Computed values

| Formula | Symmetry | System | Theory | Remark | Result |
|---|---|---|---|---|---|
| BaCaIr2N2 | P-4m2 | - | r2SCAN meta-GGA | - | density of states within about 0.2 eV of the Fermi level 0.290 states/eV per atom; Drude plasma energy (mean over directions) 5.337 eV; Drude plasma energy (in the basal plane) 6.487 eV; resistivity times mean free path, ρλ (mean over directions) 15.18 10⁻¹⁶ Ω m²; resistivity times mean free path, ρλ (in the basal plane) 10.40 10⁻¹⁶ Ω m² |
| B6Sb5P | P31m | - | GGA-PBEsol | - | hole mass (harmonic mean over directions) 0.314 m_e; shear modulus (Hill average) 97.22 GPa; Young's modulus (Hill average) 227.5 GPa; highest zone-centre vibration of the computed cell 694.6 cm⁻¹; energy of mixing from BP and BSb in the P63mc structure 31.57 meV/atom; Poisson's ratio (Hill average) 0.170 |
| Ta3Pd2 | I4/mmm | -2% biaxial strain in the (001) plane | GGA-PBEsol | without LO-TO splitting | top optical phonon 192 cm-1 |
| LaPtCuGa | R3m | - | SG4 | - | volume 19.8 Å³/atom |
| HfRhCuSn | F-43m | - | r2SCAN meta-GGA | - | volume 16.5 Å³/atom |
| Li2CuVS3Se | Cm | - | GGA-PBEsol | - | static permittivity 5.3 |
| HfRuSn | F-43m | - | vdW-DF3-opt1 | - | energy of formation -0.32 eV/atom |
| In4GaBAs6 | C222 | - | r2SCAN meta-GGA | without LO-TO splitting | top optical phonon 491 cm-1 |
| paramontroseite VO2 | - | -1% biaxial strain in the (001) plane | GGA-PBEsol | - | lowest optical phonon at the zone centre (negative if imaginary) 69.18 cm⁻¹ |
| HfNb2MoO6 | R3 | on the lattice of HfV2MoO6 | r2SCAN meta-GGA | doubtful: the cells may be in different spin or electronic states, so their differences needn't come from the stated change; without LO-TO splitting | top optical phonon 670 cm-1 |
| CoNi2Ga | P4/mmm | -3% uniaxial strain along [001], other dimensions held | GGA-PBEsol | - | net moment 0.46 μB/atom |
| K2CaIBr3 | Cm | +3% uniaxial strain along [010] | HSE06 hybrid DFT | - | theoretical band gap 4.70 eV |
| BaSr2ZrAl2O9 | P-3m1 | +1% biaxial strain in the (0001) plane | HSE06 hybrid DFT | - | volume 12.4 Å³/atom |
| Pb5Si3 | Amm2 | - | GGA-PBEsol | without LO-TO splitting | top optical phonon 445 cm-1 |
| Cu2CdSnSeTe3 | Cm | -1.5% uniaxial strain along [010] | MACE-MPA-0 (machine-learned potential) | - | volume 29.6 Å³/atom |
| CaGaH5 | P21 | - | r2SCAN meta-GGA | without LO-TO splitting | top optical phonon 1971 cm-1 |